Calculated properties

AlH(CH3)2 adsorbed on Al/Ni-terminated NiAl(110) by detailed balance with unit sticking on RPBE//rev-vdW-DF2 (remark: the same calculation in rev-vdW-DF2 missed its lab check on binding energies) → log10 of the desorption rate constant in s⁻¹ (200 °C) 6.4, log10 of the desorption rate constant in s⁻¹ (300 °C) 8.2, log10 of the desorption rate constant in s⁻¹ (400 °C) 9.4
HN(CH3)2 adsorbed on Ru(10-11) by detailed balance with unit sticking on optB88-vdW//rev-vdW-DF2 (remark: the same calculation in rev-vdW-DF2 missed its lab check on binding energies) → log10 of the desorption rate constant in s⁻¹ (200 °C) 1.3, log10 of the desorption rate constant in s⁻¹ (300 °C) 3.9, log10 of the desorption rate constant in s⁻¹ (400 °C) 5.8
CH2NH adsorbed on Ir(111) by detailed balance with unit sticking on r2SCAN+rVV10//rev-vdW-DF2 (remark: the same calculation in rev-vdW-DF2 missed its lab check on binding energies) → log10 of the desorption rate constant in s⁻¹ (200 °C) -4.1, log10 of the desorption rate constant in s⁻¹ (300 °C) -0.3, log10 of the desorption rate constant in s⁻¹ (400 °C) 2.4
BI₃ on Mo(111) by detailed balance with unit sticking on r2SCAN+rVV10//rev-vdW-DF2 (remark: the same calculation in rev-vdW-DF2 missed its lab check on binding energies) → log10 of the desorption rate constant in s⁻¹ (200 °C) -14.7, log10 of the desorption rate constant in s⁻¹ (300 °C) -9.5, log10 of the desorption rate constant in s⁻¹ (400 °C) -5.9
Al(CH₂CHCH₂)Cl₂ adsorbed on RhAl(110) exposing both Al and Rh atoms by detailed balance with unit sticking on rev-vdW-DF2 (remark: this method missed its lab check on binding energies) → log10 of the desorption rate constant in s⁻¹ (200 °C) -7.6, log10 of the desorption rate constant in s⁻¹ (300 °C) -3.0, log10 of the desorption rate constant in s⁻¹ (400 °C) 0.2
HF on Rh(211) by detailed balance with unit sticking on optB88-vdW//rev-vdW-DF2 (remark: the same calculation in rev-vdW-DF2 missed its lab check on binding energies) → log10 of the desorption rate constant in s⁻¹ (200 °C) 10.6, log10 of the desorption rate constant in s⁻¹ (300 °C) 11.1, log10 of the desorption rate constant in s⁻¹ (400 °C) 11.5
SiCl₃N(CH₃)₂ on the Si-terminated PtSi(011) surface (axes b < a < c) by detailed balance with unit sticking on optB88-vdW//rev-vdW-DF2 (remark: the same calculation in rev-vdW-DF2 missed its lab check on binding energies) → log10 of the desorption rate constant in s⁻¹ (200 °C) 9.0, log10 of the desorption rate constant in s⁻¹ (300 °C) 10.7, log10 of the desorption rate constant in s⁻¹ (400 °C) 11.8
SiCl₃CH₃ adspecies on the Si termination of TaSi₂(10-12) by detailed balance with unit sticking on r2SCAN+rVV10//rev-vdW-DF2 (remark: the same calculation in rev-vdW-DF2 missed its lab check on binding energies) → log10 of the desorption rate constant in s⁻¹ (200 °C) 12.1, log10 of the desorption rate constant in s⁻¹ (300 °C) 12.7, log10 of the desorption rate constant in s⁻¹ (400 °C) 13.1
CH₃NH₂ adsorbed on IrAl(110) exposing both Al and Ir atoms by detailed balance with unit sticking on RPBE//rev-vdW-DF2 (remark: the same calculation in rev-vdW-DF2 missed its lab check on binding energies) → log10 of the desorption rate constant in s⁻¹ (200 °C) 12.5, log10 of the desorption rate constant in s⁻¹ (300 °C) 13.2, log10 of the desorption rate constant in s⁻¹ (400 °C) 13.7
CH₃ adspecies on the Si termination of NbSi₂(10-12) by detailed balance with unit sticking on rev-vdW-DF2 (remark: this method missed its lab check on binding energies) → log10 of the desorption rate constant in s⁻¹ (200 °C) -9.3, log10 of the desorption rate constant in s⁻¹ (300 °C) -4.8, log10 of the desorption rate constant in s⁻¹ (400 °C) -1.7
atomic chlorine adsorbed on the Si-terminated (210) surface of TiSi (b < c < a setting) by detailed balance with unit sticking on optB88-vdW//rev-vdW-DF2 (remark: the same calculation in rev-vdW-DF2 missed its lab check on binding energies) → log10 of the desorption rate constant in s⁻¹ (200 °C) -25.6, log10 of the desorption rate constant in s⁻¹ (300 °C) -18.7, log10 of the desorption rate constant in s⁻¹ (400 °C) -13.9
atomic Cl adsorbed on N-terminated ε-TaN(10-11) by detailed balance with unit sticking on r2SCAN+rVV10//rev-vdW-DF2 (remark: the same calculation in rev-vdW-DF2 missed its lab check on binding energies) → log10 of the desorption rate constant in s⁻¹ (200 °C) -38.0, log10 of the desorption rate constant in s⁻¹ (300 °C) -28.9, log10 of the desorption rate constant in s⁻¹ (400 °C) -22.5
atomic Br adsorbate/W(110) system by detailed balance with unit sticking on r2SCAN+rVV10//rev-vdW-DF2 (remark: the same calculation in rev-vdW-DF2 missed its lab check on binding energies) → log10 of the desorption rate constant in s⁻¹ (200 °C) -29.1, log10 of the desorption rate constant in s⁻¹ (300 °C) -21.5, log10 of the desorption rate constant in s⁻¹ (400 °C) -16.2
MoOI₂ adspecies on the Si termination of tetragonal MoSi₂(112) by detailed balance with unit sticking on optB88-vdW//rev-vdW-DF2 (remark: the same calculation in rev-vdW-DF2 missed its lab check on binding energies; some starts fell apart, so it may be short-lived) → log10 of the desorption rate constant in s⁻¹ (200 °C) -27.5, log10 of the desorption rate constant in s⁻¹ (300 °C) -19.4, log10 of the desorption rate constant in s⁻¹ (400 °C) -13.7
NH₃ adspecies on the Al termination of RuAl(100) by detailed balance with unit sticking on r2SCAN+rVV10//rev-vdW-DF2 (remark: the same calculation in rev-vdW-DF2 missed its lab check on binding energies) → log10 of the desorption rate constant in s⁻¹ (200 °C) 5.5, log10 of the desorption rate constant in s⁻¹ (300 °C) 7.2, log10 of the desorption rate constant in s⁻¹ (400 °C) 8.3
AlH(N(CH3)2)2 adsorbed on Al-terminated γ-TiAl(110) by detailed balance with unit sticking on r2SCAN+rVV10//rev-vdW-DF2 (remark: the same calculation in rev-vdW-DF2 missed its lab check on binding energies; the slab's lower magnetic state isn't used) → log10 of the desorption rate constant in s⁻¹ (200 °C) -13.0, log10 of the desorption rate constant in s⁻¹ (300 °C) -7.3, log10 of the desorption rate constant in s⁻¹ (400 °C) -3.3